First-principles data

| crystal | symmetry | case | measured | functional | remark | result |
|---|---|---|---|---|---|---|
| OSb$_2$Se$_2$ | C2/m | (60$\bar{1}$) facet | - | r2SCAN+rVV10 | - | E$_{surf}$ 0.3 J m-2 |
| MgSnTe$_4$Tl$_2$ | I$\bar{4}$2m | - | - | r2SCAN+rVV10 | - | bulk elastic modulus 26 GPa |
| GeRuS$_4$Sn$_2$ | P1 | - | - | HSEsol | - | theoretical direct band gap 2.16 eV; ρ$_{calc}$ 5.39 g/cm³; decomposition energy ΔE$_d$ (compound minus competing phases) 52 meV per atom |
| cadmium tellurite | Pbca | - | - | r2SCAN+rVV10 | - | shear modulus G 14 GPa; tensile modulus 38 GPa |
| SeTe$_2$ | C2 | temperature: 300 | - | r2SCAN+rVV10 | - | max. principal κ$_L$ (300 K, BTE, r2SCAN) 2.88 W/(m·K); isotopically pure average lattice thermal conductivity at 300 K (r2SCAN, BTE) 1.83 W/(m·K); four-phonon scattering fraction for heat-carrying modes at 300 K from the Boltzmann transport equation with r2SCAN 7.0 %; thermal-conductivity-weighted median phonon mean free path at 300 K from r2SCAN BTE calculations 20.3 nm; κ$_{lat}$ along the a axis at 300 K from the phonon Boltzmann equation in r2SCAN 1.55 W/(m·K); κ$_{ph}$(300 K) parallel to b from the Peierls–Boltzmann equation at the r²SCAN level 1.02 W/(m·K) |
| B$_8$MgNiO$_{14}$ | Amm2 | - | - | r2SCAN+U | - | formation energy per atom -2.6 eV per atom |
| Rb4Au3Br | Im-3m | carriers: holes | - | a thermal average over PBEsol's bands (fitted to HSE06's) | - | HSE06 hole conductivity mass m*$_{cond}$ 0.252 m_e |
| CaAs2O6 | P-31m | (11-22) surface | - | r2SCAN meta-GGA | - | E$_{surf}$ 0.9 J m-2 |
| Al$_2$FeMn | Pmmm | - | - | r2SCAN meta-GGA | - | theoretical energy gap 0.0 eV |
| CsFe3Te3 | P-3 | - | - | r2SCAN+rVV10 | - | magnetic moment 0.0 μB per atom |
| Cu$_3$Na$_3$S$_2$Se | Cmcm | gap: HSE06, wavelength: 589, thickness: 500 | - | r2SCAN with spin-orbit coupling, by independent particles and with the shift to HSE06's gap, where absorption reaches 1 per μm | - | photon energy at α = 1 × 10⁴ cm⁻¹ including spin-orbit coupling (SOC) 1.44 eV |
| ordered Mg$_{0.2}$Zn$_{0.8}$Se | P3m1 | - | - | HSE06 hybrid DFT | - | theoretical direct band gap 2.45 eV; theoretical E$_g$ (with SOC) 2.31 eV; ρ$_{calc}$ 4.75 g/cm³; decomposition energy ΔE$_d$ (compound minus competing phases) 11 meV per atom |
| ordered Mg$_{0.5}$Hg$_{0.5}$SnP$_2$ | I$\bar{4}$ | (001) facet | - | r2SCAN+rVV10 | - | E$_{surf}$ 0.8 J m-2 |
| Al$_6$Ga$_2$P$_6$S$_3$ | Cmc2$_1$ | (310) facet | - | r2SCAN meta-GGA | - | E$_{surf}$ 0.7 J m-2 |
| BNb$_2$ | Cmcm | - | - | r2SCAN meta-GGA | - | ρ$_{calc}$ 7.96 g/cm³; decomposition energy ΔE$_d$ (compound minus competing phases) 49 meV per atom; cohesive energy 6.90 eV per atom; density of states at the Fermi level 0.60 per eV per atom |
| CdCu$_2$GeSTe$_3$ | Cm | (021) facet | - | r2SCAN+rVV10 | may be polar | E$_{surf}$ 0.5 J m-2 |
| NiSb$_2$Ti | P$\bar{3}$m1 | - | - | DFT (PBEsol) | - | shear modulus G 54 GPa; tensile modulus 140 GPa |
| molybdic oxide | R3c | - | MoO3 (Pnma): density 4.69 g/cm³ (298 K) | r2SCAN+U | - | ρ$_{calc}$ 4.45 g/cm³; decomposition energy ΔE$_d$ (compound minus competing phases) 14 meV per atom |
| Cs$_2$LiO$_4$Ta | Fddd | (001) facet | - | r2SCAN meta-GGA | - | ionization potential (IP) 5.1 eV |
| CaCuKNaO$_2$ | I$\bar{4}$m2 | - | - | r2SCAN meta-GGA | - | smallest principal value of ħω_p 2.39 eV; intermediate principal plasma energy normalized to the largest 1; solar absorption efficiency of a flat surface 68 %; visible light transmission (VLT) at 10 nm film thickness 86 %; quasi-static Q$_{LSPR}$ (−ε$_1$/ε$_2$) at 633 nm 1.43; spectral reflectance at 633 nm 60 % |
| ordered Cd$_{0.5}$Zn$_{0.5}$Sb$_2$ | P2$_1$/c | - | - | Boltzmann equation in r2SCAN+rVV10 | - | fraction of the phonon thermal conductivity carried by interband tunneling at 300 K (r2SCAN BTE) 2.64 %; max/min LTC anisotropy at 300 K (DFT-r2SCAN + BTE) 1.42; lowest directional κ$_L$ at 300 K (r2SCAN, phonon BTE) 3.58 W/(m·K); mean relative phonon linewidth at 300 K (BTE, r2SCAN) 1.44 %; mean κ$_{lat}$ at T = 300 K obtained by solving the phonon Boltzmann equation with r2SCAN force constants 4.11 W/(m·K) |
| MoTc$_7$Zr$_4$ | P$\bar{3}$m1 | - | - | DFT (PBEsol) | - | formation energy per atom -0.3 eV per atom |
| TlBa2PbTi2Nb2O12 | P-4m2 | (111) surface | - | r2SCAN meta-GGA | - | E$_{surf}$ 1.0 J m-2 |
| BaAcScZrO6 | C2/m, #12 | - | - | LDA, of the electrons alone, at long wavelengths | - | refraction index 2.226; Δn 0.037 |